Calculated properties

Within PBE0-D3(BJ)/SMD//B3LYP-D4 with no outer waters, the aqueous conversion of [FeF2(OH)(H2O)3] (distorted octahedral, sextet) to [FeF2(OH)(H2O)2] (trigonal bipyramidal, sextet) (equation balanced using liquid H2O) (remark: not checked against measurements) is found to have a standard Gibbs energy change at 25 °C of -4.8 kJ/mol. Within r2SCAN + T-matrix, the point defect Rh_Si in 3C-SiC (#216) (in the q = +1 charge state) (remark: not checked against measurements; the defect's scattering is probably a little low; a weak resonance can come from the cell's size) is found to have a phonon frequency at the scattering resonance of 4.6 THz. the reaction Al(dmap)I* → AlI* + dmap* on Al-terminated θ-CuAl2(001) (dmap: 1-dimethylamino-2-propoxide) was studied in rev-vdW-DF2 (remark: DFT didn't follow the whole path), where its Al-O separation at the saddle point for the dissociating bond equals 2.64 Å, its TS imaginary mode frequency with a frozen slab (absolute value) equals 139 cm⁻¹, its net adsorbate charge at the transition state from Bader analysis equals -1.07 e and its ZPE correction to Ea,fwd equals -0.04 eV. The reaction Cl* + H* → HCl(g) (recombinative desorption) at neighbouring atoms of two dimers in one row (Si-Cl and Si-H) on 2×1 (001) face of Si with hydrogen on the spectator sites and one dimer made up of the first atom and one Ga atom (Ga with no H attached, in-plane cell area 2.36 nm2) was studied in RPBE//r2SCAN+rVV10 (remark: not checked against measurements), where its reaction energy to the separated products equals 2.68 eV, its E_rxn, adsorbed final state, no desorption equals 2.71 eV and its energy of desorption of the gaseous product equals -0.02 eV.